Calculations on the Bi_Te defect (next to 2 Cu and 2 Zr) in monoclinic Cu2ZrTe3 [No. 12] (1 in 12) with LDA (remark: doubtful: it includes the strain energy of another functional's geometry) yield a substitution energy of 1.50 eV.

Calculations on the C_N defect in orthorhombic ZrTiN [No. 59] (1 in 8) with r2SCAN yield a substitution energy of 1.72 eV.